Computed values

ZrTiSi2 [Pmn2_1], germanium atom occupying a silicon lattice site (GeSi) (next to 2 Si, 4 Ti and 3 Zr), Ge doping level: 25% by PBEsol → lattice constant a 3.727 Å, lattice constant b 6.734 Å, lattice constant c 5.161 Å, mean distance from the doped site to its 9 nearest neighbours 2.671 Å, change in volume per atom 1.654 %
SnSi3C2Ge2 [Pmm2], P substituting for C (next to 4 Si), 1 in 8 by PBEsol → lattice constant a 3.225 Å, lattice constant b 3.833 Å, mean distance from the doped site to its 4 nearest neighbours 2.297 Å, change in volume per atom 4.118 %
B2S2Te [I4_1md] by PBE → lattice constant a 6.252 Å, lattice constant c 8.734 Å
NiO8ICl [R3], nitrogen atom occupying an oxygen lattice site (NO) (site 2 of 4), substituted fraction x = 1/24 by r2SCAN+rVV10 → lattice constant a 4.927 Å, lattice constant c 21.52 Å, mean distance from the doped site to its nearest neighbour 1.493 Å, change in volume per atom 0.331 %